thorium neptunium oxide ThNp3O8 (space group Pm-3m) | DFT-r2SCAN | density 10.84 g/cm3 | energy relative to competing phases 12 meV atom⁻¹ | cohesive energy (E_coh) 7.28 eV/atom